Computed values

[optB88-vdW//rev-vdW-DF2] MoCp(CO)(NO) adsorbed on Mo(111) (remark: the same calculation in rev-vdW-DF2 missed its lab check): E_form (ref. Mo(s), CH4(g), H2O(g), NH3(g), H2(g)) = 5.13 eV
[DFT (r2SCAN)] a-In–Ga–Zn–O with cation ratio In:Ga:Zn = 4:2:3, Ga atom (bonded to 5 O; 3.98 Å from the defect) at an O vacancy holding two H (charge +2; as one H on metal and a hydroxyl; the missing O was bonded to 3 In; nearest metals In at 2.0 Å, In at 2.2 Å, In at 2.2 Å, Ga at 3.0 Å and Zn at 3.1 Å) (remark: not checked against measurements; a learned potential made the glass; without the cell's charged background, about 0.2 eV higher per unit of positive charge; with the core hole its sign may differ): ΔEB(Ga 1s, initial state) with respect to the pristine-film Ga average = 0.17 eV, initial-state chemical shift of the Ga 1s XPS binding energy from the same atom's defect-free value = 0.08 eV